Computed values

HgZn4SeS2Te2 [R3m]
functional: GGA-PBEsol
remark: doubtful: the cell and its end members may not have kept one structure
ΔE_mix vs. R3m HgZn4Se3Te2 and R3m HgZn4S3Te2: 4.094 meV/atom